First-principles data

| formula | symmetry | theory | N(E) within ~0.4 eV of EF [states/eV per atom] |
|---|---|---|---|
| YHfPt6 | P4/mmm | BEEF-vdW | 0.516 |
| palladium diarsenide (PdAs2) | Pa-3 | GAM | 0.413 |